compound	space group	functional	calculated Eg^dir [eV]
trigonal Ga6 Mo3 S17 Se6 Te5 W8	P3, No. 143	HSE06	0.95